Task: estimate the DFT-PBEsol result for ZrSnO<sub>4</sub> [Cmmm].
Answer: energy relative to the I-4m2 structure -35.20 meV/atom